Calculations on the (11-20) surface of WCo (R-3m) (6.7 Å film) with DFT (r2SCAN) yield a WF of 4.1 eV.